clean (0001) face of Al₂O₃ in the alpha phase, surface Al atom (bonded to 3 O, and to F of the adsorbate; 0.7 Å above the adsorbate-free surface's top heavy atom; one of 2 alike) beside reacted MoF6 (split into F4Mo (on Al and O) and 2 × F (on Al)), coverage 0.73 per nm² by r²SCAN ΔSCF on r²SCAN+rVV10 geometries (remark: its lab check passed, but had no case like this; other products may be lower) → aluminum 2p3/2 core-electron binding energy shift (ΔCEBE) from the same level in the substrate 0.18 eV, initial-state contribution to the Al 2p3/2 core-level shift relative to the substrate peak -0.40 eV, Al 2p3/2 final-state shift vs. the substrate line 0.58 eV